Calculated properties

| crystal | case | theory | remark | mean length of the O atom's bonds to the host (in the seventh atomic layer) [Å] |
|---|---|---|---|---|
| adsorbate-free GaAs(001)-β2(2×4) | neutral O atom on As's site, lateral cell area of 2.55 nm² | r2SCAN+rVV10 | the dopant has lost some of that site's bonds | 1.99 |